low-density amorphous InGaZnO4 (5.53 g/cm³), Zn atom (bonded to 5 O; to 4 O without the defect; 2.33 Å from the defect) at interstitial H (charge -1; as a hydroxyl; nearest metals Zn at 2.3 Å, In at 2.6 Å, Zn at 2.9 Å, In at 2.9 Å and Ga at 2.9 Å) by HSE06 on r2SCAN geometries (remark: such values missed their lab check; a learned potential made the glass; metals trap two of the electrons, and in HSE06 such forms are almost never as stable as charge +1) -> quadrupole coupling C_Q of ⁶⁷Zn -15.6 MHz